Crystal, Space group, System, Method, Result
CoSi, #166, -, DFT-PBEsol, ρ0λ within the basal plane 5.972 10⁻¹⁶ Ω m²; ρλ along the c-axis 17.83 10⁻¹⁶ Ω m²
TiCd2Sn, #123, -, DFT-r2SCAN, ρ0λ within the basal plane 16.77 10⁻¹⁶ Ω m²; ρλ along the c-axis 20.06 10⁻¹⁶ Ω m²
Ca2PtN2, #139, -, DFT-PBEsol, ρ0λ within the basal plane 23.23 10⁻¹⁶ Ω m²; ρλ along the c-axis 10.14 10⁻¹⁶ Ω m²; Voigt-Reuss-Hill Poisson ratio ν_VRH 0.267; longitudinal sound velocity vl (polycrystalline) 5.042 km/s; vt (polycrystal) 2.845 km/s; Debye temperature from elastic constants 377.4 K
HfAg2, #191, same cell size and shape as HfCu2, DFT-PBEsol, ρ0λ within the basal plane 12.67 10⁻¹⁶ Ω m²; ρλ along the c-axis 7.296 10⁻¹⁶ Ω m²
W2CGe, #160, -, DFT-r2SCAN, ρ0λ within the basal plane 8.306 10⁻¹⁶ Ω m²; ρλ along the c-axis 11.02 10⁻¹⁶ Ω m²
B2 RuAl, #221, -4.5% uniaxial deformation along [111], DFT-r2SCAN, ρ0λ within the basal plane 5.573 10⁻¹⁶ Ω m²; ρλ along the c-axis 5.550 10⁻¹⁶ Ω m²; ΔE vs. the undeformed cell 33.76 meV per atom; uniaxial stress σ (positive in tension) -19.28 GPa
Hf3NbAl2, #164, -, DFT-PBEsol, ρ0λ within the basal plane 16.73 10⁻¹⁶ Ω m²; ρλ along the c-axis 11.14 10⁻¹⁶ Ω m²; Voigt-Reuss-Hill Poisson ratio ν_VRH 0.296; longitudinal sound velocity vl (polycrystalline) 4.546 km/s; vt (polycrystal) 2.445 km/s; Debye temperature from elastic constants 306.6 K
In, #139, -1% uniaxial deformation along [001], BLYP, ρ0λ within the basal plane 8.646 10⁻¹⁶ Ω m²; ρλ along the c-axis 8.781 10⁻¹⁶ Ω m²
TaInS2, P-6m2, -1.2% uniaxial strain along [0001], DFT-PBEsol, ρ0λ within the basal plane 21.06 10⁻¹⁶ Ω m²; ρλ along the c-axis 37.56 10⁻¹⁶ Ω m²; ΔE vs. the undeformed cell 1.387 meV per atom; uniaxial stress σ (positive in tension) -1.792 GPa
RhNi, #123, -, DFT-r2SCAN, ρ0λ within the basal plane 4.149 10⁻¹⁶ Ω m²; ρλ along the c-axis 4.391 10⁻¹⁶ Ω m²
Pt2Pd, #139, -, DFT-PBEsol, ρ0λ within the basal plane 4.024 10⁻¹⁶ Ω m²; ρλ along the c-axis 4.071 10⁻¹⁶ Ω m²
RuCu, #129, -, DFT-PBEsol, ρ0λ within the basal plane 4.968 10⁻¹⁶ Ω m²; ρλ along the c-axis 10.81 10⁻¹⁶ Ω m²
HfTiLi2, P4mm, -, DFT-PBEsol, ρ0λ within the basal plane 17.98 10⁻¹⁶ Ω m²; ρλ along the c-axis 14.93 10⁻¹⁶ Ω m²
Hf2Zr3Zn, #123, -, DFT-PBEsol, ρ0λ within the basal plane 7.651 10⁻¹⁶ Ω m²; ρλ along the c-axis 18.62 10⁻¹⁶ Ω m²; Voigt-Reuss-Hill Poisson ratio ν_VRH 0.335; longitudinal sound velocity vl (polycrystalline) 4.061 km/s; vt (polycrystal) 2.023 km/s; Debye temperature from elastic constants 246.2 K
CaCu3Si, #107, -, DFT-PBEsol, ρ0λ within the basal plane 11.31 10⁻¹⁶ Ω m²; ρλ along the c-axis 11.05 10⁻¹⁶ Ω m²; Voigt-Reuss-Hill Poisson ratio ν_VRH 0.372; longitudinal sound velocity vl (polycrystalline) 4.893 km/s; vt (polycrystal) 2.207 km/s; Debye temperature from elastic constants 294.8 K
VTaCN, #187, -, BEEF-vdW, ρ0λ within the basal plane 12.17 10⁻¹⁶ Ω m²; ρλ along the c-axis 5.364 10⁻¹⁶ Ω m²